Calculated properties

According to HSE06 ΔSCF on r2SCAN+rVV10 geometries, a C atom (in C2HF3O2; bonded to 2 O and C, and to C of the surface) of reacted CF3COOH (turned into C3H4F3O2 (with CH3 from the slab, on Si)) on (101) surface of α-cristobalite SiO₂ bearing 2.4 trimethylsiloxy and 2.4 OH groups per square nanometer (coverage = 0.61/nm2) (remark: its lab check passed, but had no case like this; one of several forms of this termination; other products may be lower) has an E_B(C 1s) (adsorbate-free surface E_vac = 0, calibrated to one experimental line) of 293.76 eV. According to DFT (r2SCAN), an O atom (of a hydroxyl; neighbours Ga at 1.94 Å (which has 4 O), Zn at 2.11 Å (4 O), In at 2.24 Å (6 O); H at 0.974 Å; 0.97 Å from the defect) at interstitial H (charge +1; as a hydroxyl; nearest metals Ga at 2.3 Å, Zn at 2.6 Å, In at 2.6 Å, Zn at 3.1 Å and Zn at 3.4 Å) in InGaZnO₄ (amorphous, low density, 5.24 g/cm³) (remark: not checked against measurements; a learned potential made the glass; without the cell's charged background, about 0.2 eV higher per unit of positive charge; with the core hole its sign may differ) has a ΔE_B(O 1s, initial state) with respect to the pristine-film O average of 1.40 eV and an O 1s binding energy shift in the initial-state approximation, relative to the same atom without the defect of 2.13 eV.